When SrPt2InSb (space group P21/m) is calculated with r2SCAN meta-GGA, the a-axis length is 4.729 Å, the lattice constant b is 4.564 Å, the cell parameter along the c axis is 10.75 Å, the volumetric mass density is 10.23 g cm⁻³, the mean nearest-neighbor separation is 2.766 Å and the β (conventional cell) is 92.28 deg.

When hexagonal Ca1 Ga6 Pt4 (space group P6̄m2, no. 187) is calculated with r²SCAN+SOC, the density of states within about 0.4 eV of the Fermi energy is 0.360 states/eV per atom.

We ran PET-OMat-S (machine-learned potential) on the point defect Hf_Rh× in tetragonal Al2 Cu2 Hf2 Ni1 Rh1 (space group P4̄m2, no. 115) (32-atom simulation cell, with respect to the elemental phases) and found that its ΔE_f is 3.50 eV.

We ran r²SCAN+D3(BJ) on the point defect v_Mg× (next to 4 S) in trigonal Mg1 S2 Se1 Zn2 (space group P3m1, no. 156) (48-atom simulation cell, with respect to the elemental phases) and found that its ΔE_f is 6.24 eV.

When orthorhombic Ag1 Al1 S1 Se1 (space group I2₁2₁2₁, no. 24) is calculated with PET-OMat-S (machine-learned potential), the volume is 23.4 Å^3/atom.

When the (110) face of triclinic Cs3 Se2 Te2 (space group P1̄, no. 2) (13.1 Å thick) is calculated with r2SCAN meta-GGA, the density of states within about 0.2 eV of the Fermi energy is 0.257 states/eV per atom.

We ran HSE06 hybrid DFT on BaAu5 (space group P6/mmm) and found that its density of states within about 0.2 eV of the Fermi energy is 0.307 states/eV per atom.

We ran r2SCAN meta-GGA on the point defect v_Au× in tetragonal Al1 Au1 Nb1 (space group I4mm, no. 107) (27-atom simulation cell) and found that its density of states within about 0.4 eV of the Fermi energy is 0.462 states/eV per atom.

We ran r²SCAN+D3(BJ)-ATM on the point defect Ga_Rh× in tetragonal Ga3 La1 Rh1 (space group I4mm, no. 107) (25-atom simulation cell) and found that its density of states within about 0.4 eV of the Fermi energy is 0.462 states/eV per atom.

We ran r2SCAN meta-GGA on the point defect Rh_Co× in hexagonal Co1 Rh3 (space group P6₃/mmc, no. 194) (24-atom simulation cell) and found that its density of states within about 0.4 eV of the Fermi energy is 1.064 states/eV per atom, its spin polarization around the Fermi energy is -4.49 %, its total spin magnetic moment of the cell is 21.76 μ_B and its highest spin moment of any atom is 2.282 μ_B.

We ran vdW-DF3-opt2 on the (111) face of cubic Rh3 W1 (space group Pm3̄m, no. 221) (11.0 Å thick) and found that its electron work function is 5.44 eV.

We ran GGA-PBEsol on LaCoGeN (space group P4/nmm) and found that its bulk elastic modulus is 146 GPa.